| Compound | Space group | Case | Functional | Remark | Result |
|---|---|---|---|---|---|
| hydroxylated α-cristobalite SiO2(101) (single silanols, 4.9 OH/nm²) | - | surface O atom (bonded to Si, and to Al of the adsorbate; 0.3 Å below the adsorbate-free surface's top heavy atom) beside the adsorbed product of the step O-H* + AlCl3 → O-AlCl2* + HCl, θ = 0.61 nm⁻² | r2SCAN+rVV10 | the product may have lower forms | internuclear distance of the oxygen-silicon bond 1.60 Å; interatomic distance of the O-Al bond (substrate to adsorbate) 1.71 Å |
| N at the Σ7 (321)[-111] symmetric tilt grain boundary in bcc Mo | - | one solute atom per 0.93 nm² | DFT-r2SCAN | not checked against measurements | interstitial-solute surface segregation energy, bulk Mo reference, as-cleaved solute position (negative for favorable segregation) -2.18 eV |
| the gas-phase protolysis TaF5 + HI → TaF4I + HF | - | - | transition-state theory with Eckart tunneling on PBE0-D3(BJ)//ωB97X-D3(BJ) | the same calculation in ωB97M-V missed its lab check on rates | base-10 logarithm of the limiting high-pressure rate constant k∞ in cm³ molecule⁻¹ s⁻¹ at 100 °C -17.8; base-10 logarithm of the limiting high-pressure rate constant k∞ in cm³ molecule⁻¹ s⁻¹ at 200 °C -16.8; base-10 logarithm of the limiting high-pressure rate constant k∞ in cm³ molecule⁻¹ s⁻¹ at 300 °C -16.1; base-10 logarithm of the limiting high-pressure rate constant k∞ in cm³ molecule⁻¹ s⁻¹ at 400 °C -15.6 |
| β-Si3N4 | - | O replacing N paired with C replacing Si, charge 0, Cs symmetry, local vibrational mode: the only one, mainly a stretch of N-C | DFT-r2SCAN | may lie within the host's longitudinal optical band | fractional contribution of the defect's carbon atom to the kinetic energy of the mode 0.55; mode kinetic energy fraction on N at 1.44 Å from the defect's C 0.24; mode kinetic energy fraction on N at 1.47 Å from the defect C atom (higher value of 2 such neighbors) 0.04; mode kinetic energy fraction on N at 1.47 Å from the defect C atom (lower value of 2 such neighbors) 0.04; angle between the c axis and the displacement of the defect C atom 89 deg |
| Ga-Zn-O in the amorphous phase (Ga:Zn at. ratio 1:5) | - | Zn atom (neighbours O at 1.84, 1.90 and 1.92 Å; nearest metal Zn at 2.97 Å), pristine, quenched model 2 | DFT-r2SCAN | not checked against measurements; a learned potential made the glass | initial-state Zn 1s core-level binding energy shift relative to the Zn average in the defect-free film 0.55 eV |
| F occupying the oxygen site in amorphous 3:1:2 In-Ga-Zn oxide | - | on a fourfold-coordinated O site with In neighbors at 2.10, 2.18, 2.21 and 2.27 Å in the defect-free host | DFT-HSE06 | a learned potential made the glass; not checked against measurements; one site in one model; in a larger cell the conduction band may take its electrons; includes a lasting rearrangement of the glass | (−/+) thermodynamic transition level below the conduction band edge -1.35 eV |
| SiHCl(ads) → SiH(ads) + Cl(ads) on Si-terminated C54-phase TiSi2(111) | - | - | rev-vdW-DF2 | this method missed its lab check; no saddle, as the path falls straight to the products | Ea along the proposed path (from the adsorbed reactant) 0.51 eV |
| interstitial H in non-crystalline In-Zn oxide of metal ratio In:Zn = 1:3 | - | averaged across sites | DFT-HSE06 | a learned potential made the glass; not checked against measurements; some of its traps are shallow in r2SCAN, and may ionise in a larger cell | energy of a hydroxyl with two nearby trapped electrons relative to the hydride in charge state -1 -0.14 eV |
| the reaction (EtCp)* + O* → cyclo[C(CHCH3)CHCHCHCH]* + OH* on Ir(111) | - | - | optB88-vdW//rev-vdW-DF2 | not checked against measurements | energy change of the surface reaction, each species adsorbed on its own -0.25 eV |
| benzaldehyde adsorbed on Ru(0001), with a full layer of H in fcc hollows | - | undissociated, 0.99 molecules/nm² | r2SCAN+rVV10 | - | d_min(O_ads···Ru_surf), nonbonded 3.60 Å |
| rutile-structured TiO2 with Ti-site co-substitution of 1 Y and 1 Ta per 8-f.u. supercell | - | most stable of the configurations tested, unstressed, monoclinic Cm, axes as in ideal rutile with a ≤ b | DFT-PBEsol | the same calculation in PBEsol on the r2SCAN+rVV10 structure missed its lab check | ion-clamped dielectric constant in the a direction 6.14; ε∞ (E ∥ b) 6.14; cc component of the high-frequency dielectric tensor ε∞ 7.18 |
| the aqueous cleavage of the Al-O bond of Al(OH)2(H2O)-OSi(OH)3 (a cluster model of a silicate of Al) by H2PO4⁻ | - | 3 further explicit waters, etchant at 1 mol/L, a path on which the metal first binds the new group | ωB97M-V/SMD//B3LYP-D4 | this method missed its lab check; includes the metal's uptake of water; the metal may hold too few waters; forms with a further bridge, which can be much lower, were left out | product complex (PC) electronic energy relative to infinitely separated reactants -104.1 kJ mol⁻¹ |
| ferroelectric orthorhombic HfO2 | - | Pd interstitial migration, path: the lowest for long-range travel along one line, charge +2 | DFT-HSE06 | a rival form or path lies close; not checked against measurements | activation volume for migration (positive when the barrier increases with pressure) 6.1 Å3; strain derivative of the migration barrier for biaxial strain in the (001) plane (tensile positive) -72 meV/%; strain derivative of the migration barrier for uniaxial stress along [100] (tensile strain positive) -41 meV/% |
| fluorinated beta-Ga2O3(010), 11.6 F/nm² | - | reaction Ga* + F* + Hacnac(g) → Ga(acnac)* + HF(g) (acnac = 4-iminopent-2-en-2-olate) at a top Ga atom (originally bonded to 3 F and 2 O), 1.37 nm² supercell | rev-vdW-DF2//r2SCAN+rVV10 | not checked against measurements; the surface is metastable, as it has a lower form | reaction energy ΔE for taking up the ligand -1.16 eV |
| AlN(0001) surface terminated by NH2 on three quarters of the top Al and by NH3 on the remaining quarter | - | dimethylbis(methylcyclopentadienyl)hafnium adsorbed, surface cell area 1.00 nm² | transition-state theory on HSE06-D3(BJ)//r2SCAN+rVV10 | not checked against measurements; the polar slab has an unscreened field | Arrhenius Ea for molecular desorption at 250 °C 0.70 eV; decadic logarithm of the molecular desorption rate constant in s⁻¹ at 150 °C 9.1; decadic logarithm of the molecular desorption rate constant in s⁻¹ at 250 °C 10.7; decadic logarithm of the molecular desorption rate constant in s⁻¹ at 350 °C 11.8; decadic logarithm of the molecular desorption rate constant in s⁻¹ at 450 °C 12.5 |
| CH3N(CH2)CH2CN(CH3)CH3* dissociation to CH3N(CH)CH2CN(CH3)CH3* + H* at the (0001) surface of cobalt | - | - | RPBE//rev-vdW-DF2 | not checked against measurements | energy change of the surface reaction, each species adsorbed on its own -0.11 eV |
| amorphous InGaZnO4 (cooled at 270 K/ps) | - | In atom (neighbours O at 2.09, 2.12, 2.20, 2.20, 2.27 and 2.29 Å; nearest metal Ga at 3.05 Å; 3.47 Å from the defect) at an O vacancy holding one H (charge 0; as H on metal; the missing O was bonded to 1 In, 1 Ga and 2 Zn; nearest metals Ga at 1.9 Å, Zn at 2.4 Å, Zn at 2.5 Å, In at 2.9 Å and Ga at 3.4 Å) | LAK on r2SCAN geometries | not checked against measurements; a learned potential made the glass; the isotropic part lacks core polarization; this form is never the stable one in HSE06 | isotropic part of the ¹¹⁵In hyperfine tensor 68.2 MHz; ¹¹⁵In A-tensor principal value (smallest by absolute value) 63.6 MHz; ¹¹⁵In HFCC (intermediate-magnitude principal component) 63.8 MHz; ¹¹⁵In hyperfine interaction along the principal axis of strongest coupling 77.1 MHz |
| polar orthorhombic (Pca21) HfO2 with La on 6.25% of the cation sites and Nb on 6.25% of the cation sites | - | (001) layer biaxially strained by -2%, one Hf28La2Nb2O64 quasirandom cell, no configurational averaging | r2SCAN+rVV10 | not checked against measurements | direction-averaged clamped-strain static permittivity 21.9; εzz^S (static, z along the film normal) 23.3; average ion-clamped dielectric constant ε∞ 4.86; ε11^S (static, a = long axis) 19.3; εb at fixed strain (static) 23.2; εc at fixed strain (static, polar axis) 23.3 |
| gaseous RuCl2⁺ | - | quartet, cation of: ruthenium dichloride | ωB97X-D3(BJ) | - | r(Ru-Cl) (center to ligand) 2.107 Å; Cl-Ru-Cl bond angle 109 deg |
| zincblende InP | - | Re replacing In, neutral charge state | DFT-PBEsol | from a small supercell, whose images affect the defect strongly | Re self-force constant (same in all directions) 22.1 eV/Å² |
| (0001)-oriented wurtzite-phase ZnO, surface-hydroxylated to 5.6 bridging OH groups/nm² | - | surface O atom (bonded to 3 Zn, and to Zn of the adsorbate; 0.1 Å below the adsorbate-free surface's top heavy atom) beside the adsorbed product of the step O-ZnEt* + O3 → O-Zn(OOOEt)* (earlier: ZnEt2 binds at O-H and loses Et as C2H6), θ = 0.92 nm⁻² | PBEsol ΔSCF on r2SCAN+rVV10 geometries | its lab check passed, but had no case like this; the slab has an unscreened polarization field; the slab's own field lowers the top's lines by roughly 0.2 eV against the substrate's; the product may have lower forms | O 1s core-electron binding energy (CEBE) from the adsorbate-free substrate's vacuum level on a scale anchored to one measured line 533.04 eV; O 1s binding energy shift relative to the substrate peak -0.48 eV |
| substitutional N at the Si site 3.3 Å below the Ni/Si-terminated NiSi(010) surface | - | b < a < c setting | rev-vdW-DF2 | - | signed vertical distance of N above the clean slab's top atoms -3.42 Å; N off-centering distance 0.76 Å; nearest N–Si separation 1.89 Å; nearest N–Ni separation 1.96 Å; q_Bader(N) -1.55 e; maximum atomic displacement d_max in the host 0.41 Å |
| zinc-blende SiGe | F-43m | Cd on Si's site, an ordered alloy, net spin 1 μB at charge -1 and 0 μB at charge -2 | DFT-r2SCAN | less sure for a partly filled level; such values missed their lab check | structural relaxation energy of the q = -1 state from the atomic positions of the q = -2 state 0.04 eV; Huang–Rhys factor S for relaxation in charge state -1 from the geometry of charge state -2 2.0; accepting-mode phonon energy ħΩ for charge state -1, along the -1/-2 configuration coordinate 20 meV; structural relaxation energy of the q = -2 state from the atomic positions of the q = -1 state 0.05 eV; Huang–Rhys factor S for relaxation in charge state -2 from the geometry of charge state -1 2.4; accepting-mode phonon energy ħΩ for charge state -2, along the -1/-2 configuration coordinate 21 meV |
| gas-phase ion-pair formation e⁻ + AsH2(OiPr) → AsH(OiPr)⁺ + H⁻ + e⁻ | - | - | ωB97M-V//ωB97X-D3(BJ) | not checked against measurements | minimum energy thermochemically required for the reaction at 0 K 9.81 eV |